Calculated properties

When CuGaHf (P6$_3$/mmc) (r2SCAN lattice parameters and atomic positions) is calculated with r2SCAN with spin–orbit coupling + Boltzmann transport with a constant mean free path (remark: the same calculation in r2SCAN missed its lab check; the lattice has imaginary phonons at 295 K in one or more functionals), the ordinary Hall effect (OHE) coefficient in a weak a-axis magnetic field at 295 K (negative for electrons) is 1.02 ×10⁻¹⁰ m³/C, the low-field ordinary R$_H$ (295 K, H ∥ c) is 4.49 ×10⁻¹⁰ m³/C and the low-field ordinary Hall constant at 295 K, averaged over field directions (positive if hole-like) is 2.18 ×10⁻¹⁰ m³/C.

When La$_5$Ru$_2$ (C2/c) (structure optimized with r2SCAN, axes chosen so that a > c > b) is calculated with PBEsol + Boltzmann transport with a constant relaxation time (remark: the same calculation in r2SCAN missed its lab check on Hall coefficients for a constant mean free path), the low-field ordinary Hall constant at 295 K, averaged over field directions (positive if hole-like) is -2.03 ×10⁻¹⁰ m³/C.

We ran HSE06 + Boltzmann transport with a constant relaxation time on Ba (Fm$\bar{3}$m) (r2SCAN lattice parameters and atomic positions) (remark: the same calculation in r2SCAN missed its lab check on Hall coefficients for a constant mean free path; this method found a gap on its coarse mesh, which may be false; the lattice has imaginary phonons at 295 K in one or more functionals) and found that its normal Hall coefficient at 295 K (low field, negative for n-type conduction) is 73.1 ×10⁻¹⁰ m³/C.

When Hf2Rh (Fd-3m) (r2SCAN structure) is calculated with LAK + Boltzmann transport with a constant mean free path (remark: the same calculation in r2SCAN missed its lab check; the mean Hall coefficient's sign depends on the scattering that is assumed; may not be converged), the normal Hall coefficient at 295 K (low field, negative for n-type conduction) is 0.226 ×10⁻¹⁰ m³/C.

When AgCl$_3$Cs (I4/mmm) (r2SCAN lattice parameters and atomic positions) is calculated with r2SCAN with spin–orbit coupling + Boltzmann transport with a constant relaxation time (remark: the same calculation in r2SCAN missed its lab check on Hall coefficients for a constant mean free path; without dispersion, so weakly bound layers or chains may lie too far apart; the mean Hall coefficient's sign depends on the scattering that is assumed; so anisotropic that a polycrystal's value can lie far from the mean), the ordinary Hall effect (OHE) coefficient in a weak a-axis magnetic field at 295 K (negative for electrons) is 27.2 ×10⁻¹⁰ m³/C, the low-field ordinary R$_H$ (295 K, H ∥ c) is -30.4 ×10⁻¹⁰ m³/C and the low-field ordinary Hall constant at 295 K, averaged over field directions (positive if hole-like) is 7.98 ×10⁻¹⁰ m³/C.

We ran r2SCAN with spin–orbit coupling + Boltzmann transport with a constant mean free path on AsNbSi (P4/nmm) (r2SCAN lattice parameters and atomic positions) (remark: the same calculation in r2SCAN missed its lab check; the mean Hall coefficient's sign depends on the scattering that is assumed) and found that its ordinary Hall effect (OHE) coefficient in a weak a-axis magnetic field at 295 K (negative for electrons) is -2.46 ×10⁻¹⁰ m³/C, its low-field ordinary R$_H$ (295 K, H ∥ c) is 14.1 ×10⁻¹⁰ m³/C and its low-field ordinary Hall constant at 295 K, averaged over field directions (positive if hole-like) is 3.06 ×10⁻¹⁰ m³/C.

We ran r2SCAN + Boltzmann transport with electron-phonon scattering on Pt2In3 (P-3m1) (remark: this method missed its lab check on Hall coefficients for a constant mean free path) and found that its ordinary Hall effect (OHE) coefficient in a weak a-axis magnetic field at 295 K (negative for electrons) is 5.40 ×10⁻¹⁰ m³/C, its low-field ordinary R$_H$ (295 K, H ∥ c) is 5.75 ×10⁻¹⁰ m³/C, its low-field ordinary Hall constant at 295 K, averaged over field directions (positive if hole-like) is 5.52 ×10⁻¹⁰ m³/C and its Hall mobility μ$_H$ limited by electron-phonon scattering (T = 295 K, from orientationally averaged quantities) is 61 cm²/(V s).

When δ′-Al$_3$Li (r2SCAN lattice parameters and atomic positions) is calculated with r2SCAN + Boltzmann transport with a constant mean free path (remark: this method missed its lab check; the mean Hall coefficient's sign depends on the scattering that is assumed; the bands' parts of the mean Hall coefficient nearly cancel, so unequal scattering could change even its sign), the normal Hall coefficient at 295 K (low field, negative for n-type conduction) is -0.093 ×10⁻¹⁰ m³/C.

We ran LAK + Boltzmann transport with a constant relaxation time on body-centered cubic K (r2SCAN lattice parameters and atomic positions) (remark: the same calculation in r2SCAN missed its lab check on Hall coefficients for a constant mean free path) and found that its normal Hall coefficient at 295 K (low field, negative for n-type conduction) is -4.78 ×10⁻¹⁰ m³/C.

When B33 ZrNi (Cmcm) (r2SCAN structure, axes a < c < b) is calculated with r2SCAN + Boltzmann transport with a constant relaxation time (remark: this method missed its lab check on Hall coefficients for a constant mean free path; the lattice has imaginary phonons at 295 K in one or more functionals; a component's sign depends on the scattering that is assumed), the ordinary Hall effect (OHE) coefficient in a weak a-axis magnetic field at 295 K (negative for electrons) is -2.46 ×10⁻¹⁰ m³/C, the normal Hall coefficient at 295 K (low field along b, negative for n-type conduction) is 0.019 ×10⁻¹⁰ m³/C, the low-field ordinary R$_H$ (295 K, H ∥ c) is -2.34 ×10⁻¹⁰ m³/C and the low-field ordinary Hall constant at 295 K, averaged over field directions (positive if hole-like) is -1.59 ×10⁻¹⁰ m³/C.

We ran r2SCAN + Boltzmann transport with a constant mean free path on Ga$_3$Pt$_2$ (P$\bar{3}$m1) (r2SCAN lattice parameters and atomic positions) (remark: this method missed its lab check) and found that its ordinary Hall effect (OHE) coefficient in a weak a-axis magnetic field at 295 K (negative for electrons) is 5.04 ×10⁻¹⁰ m³/C, its low-field ordinary R$_H$ (295 K, H ∥ c) is 3.43 ×10⁻¹⁰ m³/C and its low-field ordinary Hall constant at 295 K, averaged over field directions (positive if hole-like) is 4.50 ×10⁻¹⁰ m³/C.

We ran PBEsol + Boltzmann transport with a constant relaxation time on Lu2Ni2Al (Immm) (r2SCAN structure, axes a < b < c) (remark: the same calculation in r2SCAN missed its lab check on Hall coefficients for a constant mean free path; so anisotropic that a polycrystal's value can lie far from the mean) and found that its ordinary Hall effect (OHE) coefficient in a weak a-axis magnetic field at 295 K (negative for electrons) is -1.55 ×10⁻¹⁰ m³/C, its normal Hall coefficient at 295 K (low field along b, negative for n-type conduction) is 3.13 ×10⁻¹⁰ m³/C, its low-field ordinary R$_H$ (295 K, H ∥ c) is 2.33 ×10⁻¹⁰ m³/C and its low-field ordinary Hall constant at 295 K, averaged over field directions (positive if hole-like) is 1.31 ×10⁻¹⁰ m³/C.

We ran PBEsol + Boltzmann transport with a constant relaxation time on La$_7$Rh$_3$ (P6$_3$mc) (r2SCAN lattice parameters and atomic positions) (remark: the same calculation in r2SCAN missed its lab check on Hall coefficients for a constant mean free path) and found that its ordinary Hall effect (OHE) coefficient in a weak a-axis magnetic field at 295 K (negative for electrons) is 4.50 ×10⁻¹⁰ m³/C, its low-field ordinary R$_H$ (295 K, H ∥ c) is 7.11 ×10⁻¹⁰ m³/C and its low-field ordinary Hall constant at 295 K, averaged over field directions (positive if hole-like) is 5.37 ×10⁻¹⁰ m³/C.

When Hf$_2$In$_5$ (P4/mbm) (r2SCAN lattice parameters and atomic positions) is calculated with r2SCAN + Boltzmann transport with a constant relaxation time (remark: this method missed its lab check on Hall coefficients for a constant mean free path; so anisotropic that a polycrystal's value can lie far from the mean), the ordinary Hall effect (OHE) coefficient in a weak a-axis magnetic field at 295 K (negative for electrons) is 6.66 ×10⁻¹⁰ m³/C, the low-field ordinary R$_H$ (295 K, H ∥ c) is 2.79 ×10⁻¹⁰ m³/C and the low-field ordinary Hall constant at 295 K, averaged over field directions (positive if hole-like) is 5.37 ×10⁻¹⁰ m³/C.

When BaPtSi (P2$_1$3) (r2SCAN lattice parameters and atomic positions) is calculated with LAK + Boltzmann transport with a constant mean free path (remark: the same calculation in r2SCAN missed its lab check), the normal Hall coefficient at 295 K (low field, negative for n-type conduction) is 13.5 ×10⁻¹⁰ m³/C.

We ran r2SCAN with spin–orbit coupling + Boltzmann transport with a constant mean free path on B20 ReSi (r2SCAN lattice parameters and atomic positions) (remark: the same calculation in r2SCAN missed its lab check; the mean Hall coefficient's sign depends on the scattering that is assumed) and found that its normal Hall coefficient at 295 K (low field, negative for n-type conduction) is 0.264 ×10⁻¹⁰ m³/C.